First-principles data

* Lu2AlSi2 [Immm]: r²SCAN energy of formation -0.74 eV/atom
* orthorhombic CaZrO3 [Cmcm, no. 63]: optB88-vdW energy of formation -3.68 eV/atom; vs expt.: CaZrO3 (Pnma): formation enthalpy = -1766.9 kJ/mol (298 K)
* rhombohedral BaSrPdZn [R3m, no. 160]: r²SCAN energy of formation -0.47 eV/atom
* triclinic Cu2PbGe3As6 [P1, no. 1]: HSE energy of formation -0.04 eV/atom